Calculations on ZrPtIn<sub>2</sub> (space group Cmcm, no. 63) with r²SCAN yield an interband ε<sub>2</sub> at 0.5 eV of 36, an interband ε<sub>2</sub> at 0.75 eV of 37, an interband ε<sub>2</sub> at 1 eV of 45, an interband ε<sub>2</sub> at 1.25 eV of 40, an interband ε<sub>2</sub> at 1.5 eV of 28 and an interband ε<sub>2</sub> at 2 eV of 24.